Calculated properties

When LaYGa2In2 (P-3m1) is calculated with DFT (LDA), the computed E_gap is 0.00 eV.
When B2PAs (P-4m2) (+1.5% shear strain between [100] and [001]) is calculated with GFN1-xTB (tight binding), the strain energy is 1.365 meV atom⁻¹ and the shear stress component is 2.327 GPa.
We ran DFT-PBEsol on BaSrZr2O6 (I-42m) and found that its mean atomic volume is 14.1 Å^3/atom.
When ZnMg2 (I4/mcm) is calculated with DFT-HSE06, the mean atomic volume is 20.1 Å^3/atom.
When CdSn3Te4 (P4/mmm) is calculated with DFT (LDA), the lowest zone-centre optic mode frequency (negative when imaginary) is 23.58 cm⁻¹.
When RuPtO4 (Cmmm) is calculated with SevenNet-0 (machine-learned potential), the polycrystalline shear modulus in the Voigt-Reuss-Hill approximation is 57.71 GPa, the E_VRH is 161.0 GPa, the VRH Poisson's ratio is 0.395, the polycrystalline longitudinal sound velocity is 6.085 km s⁻¹, the polycrystalline shear wave velocity is 2.533 km s⁻¹ and the Debye temperature from elastic constants is 382.6 K.
When Cd2La2CuAgP4 (Cm) is calculated with DFT-HSE06, the computed E_gap is 0.80 eV.
When Ca6SnSe2S6 (Fm-3m) is calculated with PET-OMat-S (machine-learned potential), the formation energy per atom is -1.75 eV/atom.